Within r2SCAN+rVV10, monoclinic (P21/c) ZrO2 with Y on 6.25% of the cation sites and compensating vacancies on 1.56% of the O sites (clamped to the polar phase's (001) plane at 0% biaxial strain, in its own lowest orientation, one quasi-random Zr30Y2O63 cell) is found to have an effective coordination number of Y of 6.8, a mean bond length around Y of 2.267 Å, an effective coordination number of Zr of 6.6, a mean bond length around Zr of 2.136 Å, an effective coordination number of O of 3.4 and a mean bond length around O of 2.142 Å.